HSE06+D3 gives TiClI3 [#186] (under an applied pressure of 3 GPa) (remark: without LO-TO splitting) a highest zone-center phonon of 475 cm⁻¹.

HSE06 hybrid DFT predicts that MgCd3S4 [C2/m] (on the lattice of MgCd3Se4) has a calculated smallest direct gap of 1.970 eV.

HSE06 hybrid DFT predicts that K2LaBiS4 [#10] has a calculated band gap of 2.77 eV.

r2SCAN meta-GGA gives NbAl5 [Cm] a density of states within about 0.2 eV of the Fermi level of 0.352 states/eV per atom, a Drude plasma energy (mean over directions) of 5.632 eV and a resistivity times mean free path, ρλ (mean over directions) of 12.62 10⁻¹⁶ Ω m².

HSE06 hybrid DFT predicts that Ru3Ga [Fm-3m] (on the lattice of Fe3Ga) (remark: without LO-TO splitting) has a highest zone-center phonon of 255 cm⁻¹.

rVV10 predicts that HfSnS3Te [P3m1] (on the lattice of TiSnS3Te) (remark: without LO-TO splitting) has a highest zone-center phonon of 330 cm⁻¹.

HSE06 hybrid DFT predicts that BSe [#42] has a calculated band gap of 2.75 eV.

rVV10 predicts that Bi2OS2 [#129] (remark: without LO-TO splitting) has a highest zone-center phonon of 446 cm⁻¹.

N12 gives Hf2ZrN [#71] a density of states within about 0.2 eV of the Fermi level of 0.659 states/eV per atom and a mean Fermi velocity of 3.134 10⁵ m/s.

HISS predicts that ordered Al0.5Ga0.5Te [#123] has a density of states within about 0.4 eV of the Fermi level of 0.325 states/eV per atom and a highest zone-centre vibration of the computed cell of 144.8 cm⁻¹.

HSE06 hybrid DFT predicts that YRh2PtB [#123] (remark: without LO-TO splitting) has a highest zone-center phonon of 579 cm⁻¹.

RS-DDH gives Ca2RuH6 [#225] a calculated band gap of 4.53 eV.

HISS predicts that Ca3La2 [C2/m] has a volume of 42.8 Å³ per atom.

AM05 predicts that ordered Sr0.5Ca0.5O [#123] (under an applied pressure of 2 GPa) has a calculated band gap of 3.25 eV.

DFT-LDA gives CoPdNi2 [#160] (remark: doubtful: it includes the strain energy of another functional's geometry) a formation energy of 0.10 eV per atom.

DFT (PBEsol) gives LiBC [#187] a volume of 7.6 Å³ per atom.